First-principles data

Pr2WN4 (praseodymium tungsten nitride) in Fddd, No. 70
functional: r2SCAN shifted to the HSE06 gap
refractive index at 589 nm (along a): 2.70
refractive index at 589 nm (along b): 2.78
refractive index at 589 nm (along c): 2.66

CdH3SI3 in Pm
functional: r2SCAN+rVV10 shifted to the HSE06 gap
refractive index at 589 nm (at 6° from a): 2.01
refractive index at 589 nm (along b): 2.10
refractive index at 589 nm (nearly perpendicular to the ab plane): 2.16

o-dysprosium manganite
functional: r2SCAN+U shifted to the HSE06 gap
refractive index at 589 nm (along a): 2.39
refractive index at 589 nm (along b): 2.27
refractive index at 589 nm (along c): 2.49

AsS3Sr in P21/c, No. 14
functional: r2SCAN+rVV10 shifted to the HSE06 gap
refractive index at 589 nm (along b): 2.44
refractive index at 589 nm (at 18° from a): 2.46
refractive index at 589 nm (at 53° from c): 2.50

K3TaO4 (potassium tantalum oxide) in Fmm2, No. 42
functional: r2SCAN shifted to the HSE06 gap
refractive index at 589 nm (along a): 1.69
refractive index at 589 nm (along b): 1.71
refractive index at 589 nm (along c): 1.69

CaPdO3 in P21/m
functional: r2SCAN shifted to the HSE06 gap
refractive index at 589 nm (at 32° from a): 2.82
refractive index at 589 nm (at 20° from c): 2.90
refractive index at 589 nm (along b): 3.07

manganese phosphorus triselenide in R-3, No. 148
functional: r2SCAN+rVV10 shifted to the HSE06 gap
refractive index at 589 nm (across c): 3.15
refractive index at 589 nm (along c): 2.58

CaBiO(CO3)F in Pcca
functional: r2SCAN shifted to the HSE06 gap
refractive index at 589 nm (along a): 1.98
refractive index at 589 nm (along b): 1.94
refractive index at 589 nm (along c): 1.97

C14H14N2O4 in P-1, No. 2
functional: r2SCAN+rVV10 shifted to the HSE06 gap
refractive index at 589 nm (at 53° from a): 1.50
refractive index at 589 nm (at 37° from b): 1.90
refractive index at 589 nm (at 41° from c): 1.97

AuInF6 (gold indium fluoride) in P41212, No. 92
functional: r2SCAN shifted to the HSE06 gap
refractive index at 589 nm (across c): 1.65
refractive index at 589 nm (along c): 1.74

Rb4CuHg3F12 (rubidium copper mercury fluoride) in I4/mmm, No. 139
functional: r2SCAN shifted to the HSE06 gap
refractive index at 589 nm (across c): 1.63
refractive index at 589 nm (along c): 1.67

Ce5Y2O13 in R3m
functional: r2SCAN shifted to the HSE06 gap
refractive index at 589 nm (across c): 2.40
refractive index at 589 nm (along c): 2.39